Calculated properties

orthorhombic Sn4RhLa2 [Amm2, no. 38], (010) surface plane, 11.5 Å film / HSE06 / D(E) averaged from about 0.2 eV below to about 0.2 eV above E_F 0.569 states/eV per atom